Simulation summary

Within transition-state theory on rev-vdW-DF2//r2SCAN+rVV10, the reaction SiHCl* → SiCl* + H* (decomposition of an adsorbed fragment; the group's H moves to a surface Si atom that is bonded to its site) bridging neighbouring atoms of two dimers in one row (Si and Si) on Si(001) 2×1 surface without co-adsorbates (in-plane supercell area 2.36 nm²) (remark: r2SCAN+rVV10 missed its lab check on barriers; a spin crossing wasn't calculated; a state with two lone dangling bonds may have a lower, spin-polarized form) is found to have a log10 k (k in s⁻¹) at 400 °C of 9.3, a log10 k (k in s⁻¹) at 600 °C of 10.2, a log10 k (k in s⁻¹) at 800 °C of 10.8 and a log10 k (k in s⁻¹) at 1000 °C of 11.2.
Within transition-state theory on ωB97M-V//r2SCAN+rVV10, the reaction SiH4(g) → SiH3* + H* (dissociative adsorption; SiH3 goes to the Ge atom and H to the Si atom) at the two atoms of one dimer (bare Si and bare Ge) on Si(001)-(2×1):H surface, apart from the reacting sites (in-plane supercell area 2.36 nm²) (remark: r2SCAN+rVV10 missed its lab check on barriers) is found to have a log k (base 10, s⁻¹) referenced to the adsorbed state, T = 800 °C of 10.2 and a log k (base 10, s⁻¹) referenced to the adsorbed state, T = 1000 °C of 10.5.
The etch step *NbOF + *F → NbOF2(g) (the Nb is an adatom, and takes F from the terrace) on Nb(110) with its terrace covered by 7.3 F per nm² (1.23 nm² slab cell) was studied in transition-state theory on r2SCAN+rVV10 (remark: not checked against measurements; the products lie above the transition state), where its log10 k for crossing the barrier at 25 °C (k in s⁻¹) equals -1.6, its log10 k for crossing the barrier at 250 °C (k in s⁻¹) equals 4.8 and its log10 k for crossing the barrier at 600 °C (k in s⁻¹) equals 8.2.
The reaction O-SiHCl2* + NH3 → O-SiHCl(NH2)* + HCl (co-reactant's ligand exchange; following O-H* + SiHCl3 → O-SiHCl2* + HCl; the grafted Si is bonded to one O of the surface) on hydroxylated (101) surface of α-cristobalite SiO2, 4.9 OH nm⁻², all single silanols (in-plane supercell area 1.63 nm²) was studied in transition-state theory on rev-vdW-DF2//r2SCAN+rVV10 (remark: r2SCAN+rVV10 missed its lab check on barriers; the products lie above the transition state), where its log k (base 10, s⁻¹) referenced to the adsorbed state, T = 300 °C equals 8.5 and its log k (base 10, s⁻¹) referenced to the adsorbed state, T = 400 °C equals 9.0.
Within transition-state theory on RPBE//r2SCAN+rVV10, the reaction O-H* + O-SiH2Cl* → (O)2SiH2* + HCl (later ligand exchange; following O-H* + SiH2Cl2 → O-SiH2Cl* + HCl; the grafted Si is bonded to one O of the surface) on hydroxylated α-Al2O3(0001) surface (15.3 bridging OH nm⁻²) (in-plane supercell area 1.37 nm²) (remark: r2SCAN+rVV10 missed its lab check on barriers; the products lie above the transition state) is found to have a log10 k (k in s⁻¹) at 100 °C of 4.2, a log10 k (k in s⁻¹) at 200 °C of 5.9, a log10 k (k in s⁻¹) at 300 °C of 7.0 and a log10 k (k in s⁻¹) at 400 °C of 7.8.
The reaction N-H* + SiMe2(NMe2)2 → N-SiMe(NMe2)2* + CH4 (first ligand exchange) on β-Si3N4(0001) with 6.0 surface NH2 and 6.0 surface NH species per square nanometre (in-plane supercell area 1.50 nm²) was studied in transition-state theory on ωB97M-V//r2SCAN+rVV10 with a CCSD(T) cluster correction (remark: r2SCAN+rVV10 missed its lab check on barriers), where its log k (base 10, s⁻¹) referenced to the adsorbed state, T = 100 °C equals -23.6, its log k (base 10, s⁻¹) referenced to the adsorbed state, T = 200 °C equals -16.1, its log k (base 10, s⁻¹) referenced to the adsorbed state, T = 300 °C equals -11.2 and its log k (base 10, s⁻¹) referenced to the adsorbed state, T = 400 °C equals -7.8.
Within transition-state theory on HSE06-D3(BJ)//r2SCAN+rVV10, the reaction SiHCl3(g) → SiHCl2* + Cl* (dissociative adsorption) at two neighbouring atoms of a step's edge (bare Si and bare Si) on 4H-SiC(000-1) with single-bilayer steps and hydrogen passivation everywhere but the reaction site (in-plane supercell area 2.62 nm²) (remark: r2SCAN+rVV10 missed its lab check on barriers; a lower path may exist; a spin crossing wasn't calculated; its electronic state is in doubt) is found to have a log k (base 10, s⁻¹) referenced to the adsorbed state, T = 1100 °C of 11.5, a log k (base 10, s⁻¹) referenced to the adsorbed state, T = 1350 °C of 11.7 and a log k (base 10, s⁻¹) referenced to the adsorbed state, T = 1600 °C of 11.8.
The reaction Mg (adatom) + Al (top layer) → Mg (top layer) + Al (adatom) (an adatom's exchange into the top layer) on clean AlN(10-10) (1.23 nm² cell) was studied in transition-state theory on r2SCAN+rVV10 (remark: not checked against measurements), where its lg(k/s⁻¹), intermediate → TS, at 1100 °C equals 7.1, its lg(k/s⁻¹), intermediate → TS, at 1350 °C equals 8.0 and its lg(k/s⁻¹), intermediate → TS, at 1600 °C equals 8.7.
Within transition-state theory on RPBE//r2SCAN+rVV10, the reaction H* + H* → H2(g) (recombinative desorption) at neighbouring atoms of two dimers in one row (Si-H and Si-H) on otherwise bare Si(001)-2×1 with one As atom paired with the first atom in its dimer (in-plane supercell area 2.36 nm²) (remark: r2SCAN+rVV10 missed its lab check on barriers; a bare dimer is flat rather than buckled in some state) is found to have a log10 k (k in s⁻¹) at 400 °C of -0.9, a log10 k (k in s⁻¹) at 600 °C of 2.6, a log10 k (k in s⁻¹) at 800 °C of 4.8 and a log10 k (k in s⁻¹) at 1000 °C of 6.3.
The etch step *PtO + *O → PtO2(g) (the Pt is an adatom, and takes O from the terrace) on Pt(111) with 3.7 O per nm² on its terrace (1.07 nm² cell) was studied in transition-state theory on RPBE//r2SCAN+rVV10 (remark: not checked against measurements; its electronic state is in doubt; the path was followed in a higher electronic state; the products lie above the transition state), where its log10 k for crossing the barrier at 25 °C (k in s⁻¹) equals 4.4, its log10 k for crossing the barrier at 250 °C (k in s⁻¹) equals 8.2 and its log10 k for crossing the barrier at 600 °C (k in s⁻¹) equals 10.2.
Within transition-state theory on rev-vdW-DF2//r2SCAN+rVV10, the reaction GaCH3(g) + H* → GaH(CH3)* (insertion in a surface bond) at a surface In atom on InN (0001) face covered with adsorbed hydrogen (H on 3 of every 4 surface atoms, 1.30 nm² slab cell) (remark: not checked against measurements) is found to have a log k (base 10, s⁻¹) referenced to the adsorbed state, T = 400 °C of 6.4, a log k (base 10, s⁻¹) referenced to the adsorbed state, T = 550 °C of 7.6 and a log k (base 10, s⁻¹) referenced to the adsorbed state, T = 700 °C of 8.4.